DFT results

Li3ClIBr in #9 by HSE (remark: doubtful: it includes the strain energy of another functional's geometry) -> mixing enthalpy with respect to Imm2 Li3ClI2 and Imm2 Li3ClBr2 3.449 meV/atom